Task: estimate the r²SCAN result for Cd2PtPuO6 in C2/m.
Answer: distance between the nearest plutonium and oxygen atoms 1.88 Å, distance between the nearest platinum and oxygen atoms 1.99 Å and distance between the nearest cadmium and oxygen atoms 2.18 Å

Task: estimate the r²SCAN result for Sc4C2F in R-3m.
Answer: average Bader volume of Sc 13.4 Å³, average Bader volume of C 18.0 Å³ and average Bader volume of F 13.9 Å³